Computed values

Calculations on a vacuum-separated Hf0.5Zr0.5O2 (101) slab containing 8 cation planes and constructed from the non-centrosymmetric orthorhombic structure (space group Pca2_1) (polar c axis, alternating Hf/Zr planes, 2 × (O → 2 F) per 37 Å² surface cell on each side) with one-shot HSE06 on r2SCAN+rVV10 orbitals and geometries (remark: not checked against measurements; it may have no barrier to the lower form; only metastable; the k-mesh can miss a band edge) yield an ionization energy (IE) of the surface toward which the polarization points of 8.53 eV, an IP (P⁻ surface) of 10.34 eV, an electron affinity (positive polarization face) of 3.44 eV, an E_vac − E_CBM at the negative polar face of 5.25 eV and a calculated electronic band gap (counting any surface states) of 5.09 eV. With transition-state theory on PBEsol, we obtain for a single Mo adatom on W(110) with Mn in a quarter of its top layer (remark: not checked against measurements; the added element's arrangement is assumed) a jump rate per path along the easiest diffusion direction at 25 °C of 1.2e-11 s⁻¹, a jump rate per path along the easiest diffusion direction at 100 °C of 5.9e-07 s⁻¹, a jump rate per path along the easiest diffusion direction at 250 °C of 0.13 s⁻¹ and a jump rate per path along the easiest diffusion direction at 400 °C of 110 s⁻¹. With r2SCAN on r2SCAN+rVV10 geometries, we obtain for a surface Si atom (bonded to 3 Co and 3 Si, and to N of the adsorbate; level with the adsorbate-free surface's top heavy atom) beside intact adsorbed HNMe2 on adsorbate-free CoSi2(111) cut to expose an intact Si-Co-Si sandwich layer (adsorbed at a surface density of 0.91 × 10¹⁴ per cm²) a Q_Bader of Si (ground state) of 0.86 e and a final-state Bader charge of Si, including the core-hole charge of 0.01 e. Calculations on the gas-phase dissociation WF5(OtBu) → WF4(OtBu) + F with ωB97M-V//ωB97X-D3(BJ) (remark: not checked against measurements) yield a bond strength (BDE, 0 K) of 4.94 eV. With PBEsol + Boltzmann transport with a constant mean free path, we obtain for Pd5ZnP in P4/mmm (r2SCAN structure) (remark: not checked against measurements) a [ρ(B) − ρ(0)]/ρ(0) (orbital, B ⊥ J, mean of three axes, Bλ = 100 T nm) of 1.2 %, a [ρ(B) − ρ(0)]/ρ(0) (orbital, B ⊥ J, mean of three axes, Bλ = 1000 T nm) of 35 %, a longitudinal orbital magnetoresistance Δρ/ρ at Bℓ = 100 T nm, averaged over three axes of 0.40 % and a longitudinal orbital magnetoresistance Δρ/ρ at Bℓ = 1000 T nm, averaged over three axes of 11 %. With LAK + Boltzmann transport with a constant mean free path, we obtain for ZrAu4 intermetallic in Pnma (structure optimized with r2SCAN, axes chosen so that c > a > b) (remark: the same calculation in r2SCAN missed its lab check) a n_H(295 K) from the magnitude of the mean Hall coefficient of 3.73 ×10²² cm⁻³ and a Hall mobility per nanometre of carrier mean free path (T = 295 K) of 0.794 cm²/Vs. With LAK ΔSCF on r2SCAN geometries, we obtain for a Ga atom (with a share of the trapped electrons; neighbours O at 1.90, 1.91 and 1.92 Å; nearest metal Ga at 2.57 Å; 1.36 Å from the defect) at an O vacancy (charge 0; the missing O was bonded to 2 Ga and 1 Zn; nearest metals Ga at 1.4 Å, Ga at 1.7 Å, Zn at 2.0 Å, Zn at 3.0 Å and In at 3.2 Å) in amorphous oxide with a metal composition of In:Ga:Zn = 2:1:2 (remark: not checked against measurements; a learned potential made the glass) a Ga 2p XPS binding energy shift vs. the mean over Ga atoms in the defect-free film of -0.04 eV. With optB88-vdW//rev-vdW-DF2, we obtain for the dissociation of adsorbed Ir(CH2CHCH2) into adsorbed Ir(CH2CHCH) and H on the Al/Ir-terminated IrAl(110) surface (remark: this method puts whole depositions too far uphill) an energy change of the surface reaction, each species adsorbed on its own of 0.01 eV.